Simulation summary

CsLu2AuO4 (P-6m2) / hybrid DFT (HSE06) / calculated band-gap energy 3.06 eV
tetragonal RbTcF5 (P4/mmm) / HSE06+D3 / calculated band-gap energy 3.71 eV
orthorhombic beryllium diboride (Cmcm) / DFT (PBE) / calculated band-gap energy 0.00 eV
orthorhombic LiAuSe (Cmme) / HSE06 with spin-orbit coupling / calculated band-gap energy 2.31 eV
rhombohedral TlCuF6 (R-3) / DFT (r2SCAN) / calculated band-gap energy 1.90 eV
B1 yttrium mononitride / r2SCAN+rVV10 / calculated band-gap energy 0.54 eV; vs measured: band gap 1.5 eV
orthorhombic LuCoB2 (Pnma) / DFT (r2SCAN) / calculated band-gap energy 0.00 eV
triclinic Cr2V2O7 (P-1) / r2SCAN+U / calculated band-gap energy 0.67 eV
Li2HoSi2 (I4/mmm) / DFT (r2SCAN) (remark: 4f levels left out) / calculated band-gap energy 0.00 eV
D023 MnPd3 (I4/mmm) / DFT (PBE) / calculated band-gap energy 0.00 eV
cubic Ba3PH3 (Pm-3m) / hybrid DFT (HSE06) / calculated band-gap energy 1.58 eV
Ba3SiO2 (Pm) / DD-r2SCANH with spin-orbit coupling / calculated band-gap energy 1.06 eV